DFT results

When delafossite CuCoO2 (R-3m) (gap: HSE06, wavelength: 246, period: 100, width: 30, height: 150) is calculated with r2SCAN+U with the gap of HSE06, with independent particles, the 246 nm refractive index (RI) of the film is 2.85 and the thin-film extinction coefficient (k) at λ = 246 nm is 1.72.